{"compound": "W diffusion along the Cu(111)/β-Si3N4(0001) coincidence interface", "system": "coincidence-site match of 9:1 surface cells, θ = 0°, Si3N4 strain -0.3%, -0.3%", "method": "DFT-PBEsol", "remark": "the same calculation in r2SCAN missed its lab check; an idealized interface", "activation energy for migration of the W–vacancy pair on Cu sites along [-101] [eV]": 1.43, "activation energy for migration of the W–vacancy pair on Cu sites along [1-21] [eV]": 1.43}